First-principles data

crystal, functional, remark, result
"InGaN (12.5% In)/GaN interface, (10−10) orientation, at the in-plane lattice constant of ZnO", HSE06 + spin-orbit coupling, this method failed a lab check: barrier for holes, hole barrier from the first layer into the second 0.026 eV
GaAs0.25Sb0.75/In0.4375Ga0.5625P0.3125Sb0.6875 on InAs(110), HSE06 + spin-orbit coupling, -, hole barrier from the first layer into the second 0.085 eV; calculated first layer's gap 0.314 eV
"GaAs/HgMgS (31.25% Hg) interface, (110) orientation, at the in-plane lattice constant of GaAs", HSE06 + spin-orbit coupling, -, hole barrier from the first layer into the second 1.595 eV; calculated first layer's gap 1.304 eV; calculated second layer's gap 2.590 eV
"KNbO3/Ba0.5Pb0.5Sn0.25Ti0.75O3 interface, (001) orientation, at the in-plane lattice constant of PbTiO3", a dielectric-dependent hybrid + spin-orbit coupling, -, hole barrier from the first layer into the second -0.628 eV; calculated first layer's gap 2.958 eV; calculated second layer's gap 2.797 eV
"GaN/In0.125Al0.25Ga0.625N interface, (0001) orientation, at the in-plane lattice constant of GaN", HSE06 + spin-orbit coupling, this method failed a lab check: barrier for holes, hole barrier from the first layer into the second 0.062 eV
"PbZr0.25Hf0.75O3/BaTiO3 interface, (001) orientation, at the in-plane lattice constant of BaTiO3", a dielectric-dependent hybrid + spin-orbit coupling, -, hole barrier from the first layer into the second 0.535 eV; calculated first layer's gap 2.893 eV; calculated second layer's gap 3.187 eV
"LaSc0.5In0.5O3/LaScO3 interface, (001) orientation, at the in-plane lattice constant of LaSc0.5In0.5O3", a dielectric-dependent hybrid + spin-orbit coupling, -, hole barrier from the first layer into the second 0.092 eV; calculated first layer's gap 6.361 eV; calculated second layer's gap 6.126 eV
Al0.0625Ga0.9375N/In0.125Ga0.875N on GaN(10−10), HSE06 + spin-orbit coupling, this method failed a lab check: barrier for holes, hole barrier from the first layer into the second -0.188 eV